Calculated properties

r2SCAN-D4//ωB97X-D3(BJ) (ωB97X-V for some structures) predicts that the gas-phase silylation reaction NiCl2 + SiH2Cl2 → Ni(SiHCl2)Cl + HCl (remark: not checked against measurements; the saddle lies below the separated products) has an activation enthalpy at 298 K (from separated reactants, singlet path) of 17.6 kJ/mol.

r2SCAN+rVV10 on rev-vdW-DF2 geometries gives an ordered monolayer of the amine C10H6F17N (R-NH2 → RNH2*, R = 1H,1H,2H,2H-perfluorodecyl) on clean nickel (111) surface (molecular coverage 2.75 nm⁻², 1 per periodic cell) (remark: not checked against measurements; uncertain by about 0.2 μB) a change in the ferromagnetic slab's spin moment on coating of -0.2 μB per molecule.

transition-state theory on r2SCAN+rVV10 gives Ga/GaAs(110) (single adatom, bare surface) (remark: this method missed its lab check on barriers) a rate per path of hopping in the easiest direction (25 °C) of 6.1e+09 s⁻¹, a rate per path of hopping in the easiest direction (100 °C) of 1.9e+10 s⁻¹ and a rate per path of hopping in the easiest direction (250 °C) of 6.8e+10 s⁻¹.

HSE06-D3//r2SCAN+rVV10 predicts that HNMe2 adsorbed on bare zinc-blende ZnS(110) (not dissociated, surface concentration 0.82E14 cm-2) (remark: the same calculation in r2SCAN+rVV10 missed its lab check) has an adsorption energy (negative if bound) of -1.47 eV.

LDA predicts that 1L SnGeS2 (SnS-type, Ge/S upper sublayer, Sn/S lower sublayer) with a neutral 180° domain wall (wall seeded between two rows, two walls per 10 cells) (remark: not checked against measurements; the wall may be at a saddle, and functionals differ widely) has a wall energy (negative if stripes are preferred) of 42.31 meV/Å, a wall width (from the steepest gradient between rows) of 5.3 Å and a peak polar displacement between the walls as a share of the uniform layer's of 1.

r2SCAN gives Pb-doped SiGe (F-43m, 3.7×10²⁰ cm⁻³, 1.56% of Si sites substituted) (ordered alloy, neutral dopants in a periodic supercell, undoped r2SCAN lattice parameters, without SOC) (remark: not checked against measurements) a shift of the valence band edge on doping (aligned at the host's cores) of 0.034 eV, a spectral weight kept by the valence band edge of 97 %, a share of the valence band edge on Pb of 2.4 %, a shift of the conduction band edge on doping (aligned at the host's cores) of -0.001 eV, a spectral weight kept by the conduction band edge of 98 % and a share of the conduction band edge on Pb of 1.0 %.

r2SCAN predicts that (111) cleavage of niobium (Im-3m) (interlayer spacing 0.95 Å at the cleavage plane) (remark: r2SCAN probably overstates the clean faces' magnetism) has a rigid separation energy (at a rigid opening of 1.05 Å) of 2.310 J/m², a rigid separation energy (at a rigid opening of 1.4 Å) of 3.246 J/m², a rigid separation energy (at a rigid opening of 1.9 Å) of 4.178 J/m², a rigid separation energy (at a rigid opening of 2.6 Å) of 4.885 J/m², a rigid separation energy (at a rigid opening of 3.6 Å) of 5.336 J/m² and a rigid separation energy (rigidly separated, far apart) of 5.582 J/m².

HSE06 gives a near-interface Si vacancy in a pseudomorphic Si0.5Ge0.5/Si(001) heterostructure (2.0 Å on the Si side of interface 1, site bonded to 4 Si atoms) (remark: one site in one model; this method missed its lab check) an isotropic Si-29 hyperfine coupling of the atom with the most spin (charge state +1) of -249.5 MHz.

LAK ΔSCF on r2SCAN geometries predicts that an O atom (neighbours In at 2.07 Å (which has 5 O), In at 2.08 Å (5 O), In at 2.17 Å (6 O); 2.62 Å from the defect) at an O vacancy (charge 0; the missing O was bonded to 3 In and 1 Zn; nearest metals In at 2.1 Å, In at 2.1 Å, Zn at 2.6 Å, In at 2.9 Å and Zn at 3.7 Å) in amorphous In-Ga-Zn-O (In:Ga:Zn = 10:1:1) (remark: not checked against measurements; a learned potential made the glass) has a core-level O 1s binding-energy shift (relative to its element's mean in the defect-free film) of -0.11 eV.

r2SCAN gives an In atom (neighbours O at 2.10, 2.16, 2.21 and 2.24 Å; H at 2.16 Å; nearest metal Zn at 2.79 Å; 1.94 Å from the defect) with the most spin in its sphere at an O vacancy holding one H (charge 0; as H on metal; the missing O was bonded to 3 In and 1 Zn; nearest metals Zn at 1.8 Å, In at 1.9 Å, In at 2.3 Å, In at 2.3 Å and Ga at 3.5 Å) in InGaZnO4 in the amorphous phase (remark: a learned potential made the glass; it may ionize in a larger cell; this form is never the stable one in HSE06) a net s spin on the atom (in its PAW sphere) of 0.125 electrons, a net p spin on the atom (in its PAW sphere) of 0.066 electrons and a net d spin on the atom (in its PAW sphere) of 0.005 electrons.

PBEsol gives diffusion of C along the Σ9 (114)[1-10] symmetric tilt grain boundary of fcc Ir (remark: the same calculation in r2SCAN missed its lab check) a migration barrier of the interstitial C (along [1-10]) of 0.63 eV and a migration barrier of the interstitial C (along [22-1]) of 2.53 eV.

B3LYP-D4/C-PCM predicts that the third transition state in the aqueous cleavage of the Si-N bond of Si(NHSiH3)2F-NHSiH3 (a cluster model of silicon nitride) by acid hydrolysis with H3O⁺ (3 further explicit waters, etchant at 1 mol/L, associative path; at this point: H transfer) has a Si-N distance (bond to the leaving group) of 1.990 Å.

r2SCAN gives Ta-doped cubic SrTiO3 (Pm-3m) with 3.7% of the Ti sites substituted (6.2×10²⁰ cm⁻³) (periodic neutral impurities, r2SCAN lattice of the undoped host, spin-orbit coupling neglected) (remark: not checked against measurements; forms that distort the whole host were lower) a shift of the valence band edge on doping (aligned at the host's cores) of -0.046 eV, a spectral weight kept by the valence band edge of 100 %, a share of the valence band edge on Ta of 0.0 %, a shift of the conduction band edge on doping (aligned at the host's cores) of 0.029 eV, a spectral weight kept by the conduction band edge of 99 % and a share of the conduction band edge on Ta of 2.1 %.

r2SCAN+rVV10 gives the band of the skeletal bend at Si bonded to two C, N and O (mixed with the antisymmetric Hf-O stretch of O bonded to two Hf and Si; the higher in wavenumber of 2 such; one mode per cell) at the reacting site after the step SiMe2(NMe2)2 → SiMe2(NMe2)* + NMe2* on bare m-HfO2(-111) (1.3 nm² surface cell) (remark: not checked against measurements; the product may have lower forms; less sure, as it couples to atoms that were held) an infrared intensity (per cell, field normal to the surface) of 6.2 km/mol.

rev-vdW-DF2 on r2SCAN+rVV10 geometries gives the reaction C=C + NH3 → C(NH2)-CH of one molecule with one C=C bond in hydrogenated amorphous carbon (a-C:H) with 36% H (modelled as C96H54) (at one 1.34 Å bond picked as typical, with the attacked C bonded to 1 H and 2 C, and the double bond's other C to 3 C at angles of 117° and 126° to the bond) (remark: the same calculation in r2SCAN+rVV10 missed its lab check on reaction energies; the glass is a bond-switching model) a reaction energy (from the free gas and the empty glass, negative if favourable) of 1.42 eV.

r2SCAN+rVV10 gives Co/NiAl(110) (single adatom, bare surface) a distance to the nearest Ni atom (at its lowest site) of 2.31 Å, a height above the clean surface's outermost atom (at its lowest site) of 1.51 Å, a Bader charge (at its lowest site) of -0.34 e and a magnitude of its Hirshfeld spin moment (at its lowest site) of 2.01 μB.

HSE06-D3(BJ)//r2SCAN+rVV10 gives the etch step (*Ge)GeF3 + H2O(g) → *GeH + GeF3(OH)(g) (H2O breaking the last Ge-Ge back bond; once the site has reacted with 2 HF) on Ge(111), with one H on each top Ge atom (1.25 nm² cell) (remark: r2SCAN+rVV10 missed its lab check on barriers; its electronic state is in doubt) an activation barrier (from the adsorbed state) of 2.27 eV and a transition-state energy (relative to the separated reactants) of 1.98 eV.

CCSD(T)//ωB97X-D3(BJ) gives the gas-phase insertion pathway from SiF4 + SiF2 to SiF3SiF3 a reaction enthalpy at 298 K of -110.0 kJ/mol.

rev-vdW-DF2 on r2SCAN+rVV10 geometries gives the reaction B-N + HBr → B-Br + H-N of one molecule with one B-N bond in a-BN (sp²) (one representative bond, d(B–N) = 1.46 Å, forming ∠B–N–B = 121° and 129°, attacked B bound to 3 N, leaving N to 3 B) (remark: the same calculation in r2SCAN+rVV10 missed its lab check on reaction energies; the glass is a bond-switching model; the molecule splits at another bond first; the attacked bond doesn't fully break) a reaction energy (from the free gas and the empty glass, negative if favourable) of 0.28 eV.

DD-PBE0 on HSE06 geometries predicts that zirconium-site lanthanum complexed with zirconium-site aluminum (La_Zr–Al_Zr) in monoclinic zirconia (P2_1/c) (charge -1, spin 1/2, about C1 symmetry, nucleus: O with 1 O at 2.12 Å and 3 Zr at 2.13 to 2.17 Å, 2.12 Å from the atom with the most spin) (remark: this charge is never the stable one) has an isotropic ¹⁷O hyperfine coupling a of -69.0 MHz, an axial ¹⁷O hyperfine coupling b (A∥ = a + 2b) of -76.3 MHz, a quadrupole coupling eQVzz/h of ¹⁷O of -6.40 MHz and a net spin on the atom (in its Voronoi cell) of 0.465 electrons.

HSE06 at r2SCAN's lattice gives a carbon self-interstitial complexed with substitutional tin (C_i–Sn_C) in carbon (Fd-3m) (charge +1, Cs symmetry, local vibrational mode: the 2nd highest of 4 found about its light atoms) (remark: the defect has a further local mode, which wasn't calculated) a harmonic wavenumber of 1711 cm-1.

RPBE on r2SCAN+rVV10 geometries gives a shorted capacitor of polar (Pca21) Hf0.5Zr0.5O2 (001) between O-ended RuO2(100) electrodes (8 cation planes thick, ordered alloy, rutile RuO2 strained to fit the film, abrupt single-domain model, polarization counted from cubic fluorite, with 1/2 O added and 1/2 H added for each outermost cation at its top interface, polarized toward the top interface) (remark: not checked against measurements; an energy is sensitive to spin; the reference film became distorted at an interface; includes any change in the interface's reconstruction) an energy change from the stoichiometric interface (relative to O2 and H2 at 0 K, uncorrected) of -1.17 eV per OH added.

PBEsol gives CuBe (Pm-3m) (pure shear stress on the (110) plane in the [1-11] direction) (remark: not checked against measurements) an engineering shear strain at the peak stress of 27 %.

HSE06-D3(BJ)//r2SCAN+rVV10 with a CCSD(T) cluster correction gives the reaction O-H* + O-SiMe(OMe)2* → (O)2SiMe(OMe)* + MeOH (later ligand exchange; following O-H* + SiMe(OMe)3 → O-SiMe(OMe)2* + MeOH; the grafted Si is bonded to one O of the surface) on amorphous SiO2 with 4.1 OH per nm² (1.45 nm² cell) (remark: not checked against measurements; one patch of a glass that a learned potential made) a reaction energy (to the separated products) of 0.67 eV, a reaction energy (to the adsorbed products, before desorption) of 0.34 eV and a desorption energy of the gaseous product of 0.32 eV.

optB88-vdW//rev-vdW-DF2 gives CH3CH2I(ads) → CH2CH2I(ads) + H(ads) on acetylacetonate-covered Rh(111) (1.9 ligands/nm²) (1.57 nm² cell, acac: acetylacetonate) (remark: the same calculation in rev-vdW-DF2 missed its lab check on clean surfaces' barriers; the clean surface's cell may differ in width) an energy of the transition state less that on the clean surface, both relative to the gas of 0.96 eV.

rev-vdW-DF2 gives SiClOCH(CH3)2 on the mixed silicon/titanium-terminated Ti5Si3 (0001) surface (remark: the program warned about an electronic state) a Si-Cl bond length within the adsorbate of 2.26 Å.

r2SCAN predicts that Si_Mo–V_Mo defect complex in molybdenum disilicide (I4/mmm) (remark: this method missed its lab check on diffusion in compounds; may not be converged with the cell's size) has an effective formation energy (stoichiometric crystal at 300 °C) of 6.00 eV.

r2SCAN predicts that the Ti_Al-O_i pair in ruthenium aluminide (Pm-3m) (CsCl structure, 108-atom host supercell) (remark: not checked against measurements) has a binding energy (of the most stable configuration found, positive if they attract) of 0.243 eV.

DD-PBE0 on HSE06 geometries predicts that Mg on Al's site next to Zn on Al's site in wurtzite AlN (P63mc) (charge -1, spin 1/2, about Cs symmetry) has a net spin on all the Al atoms of 0.00 electrons, a net spin on all the Mg atoms of 0.01 electrons, a net spin on all the N atoms of 0.94 electrons and a net spin on all the Zn atoms of 0.05 electrons.

HSE06 gives B on Zn's site in MgZnO2 (Pmc21) (an ordered alloy, with the pure elements as reservoirs) (remark: not checked against measurements) a formation energy with Fermi level in mid gap of -1.76 eV, a most stable charge with Fermi level in mid gap of 1 e and a formation energy with Fermi level at valence band top (charge +1) of -3.69 eV.

r2SCAN predicts that the Mo_Si substitutional defect at the (101) twin boundary in MnP-type NiSi (1.01 nm² per solute atom) (remark: not checked against measurements) has a segregation energy from a substitutional site in bulk NiSi (negative if bound) (most stable site) of -1.24 eV.

HSE06-D3(BJ)//r2SCAN+rVV10 gives the reaction O-Co(C5H5)* + H2O → O-Co(OH)* + CpH (co-reactant's ligand exchange; following O-H* + CoCp2 → O-Co(C5H5)* + CpH; the grafted Co is bonded to one O and two OH of the surface) on hydroxylated α-Al2O3(0001), with 15.3 bridging OH per nm² (1.37 nm² cell) (remark: r2SCAN+rVV10 missed its lab check on barriers; a higher saddle may lie on the way; the reference surface isn't in its lowest form; the reference surface relaxed to a lower form; the surface rearranged as it relaxed) an activation barrier (from the adsorbed state) of 1.24 eV, a transition-state energy (relative to the separated reactants) of 0.59 eV, a reverse barrier (from the adsorbed products) of 0.16 eV and an overall barrier (largest rise from any state to a later one, desorption included) of 1.51 eV.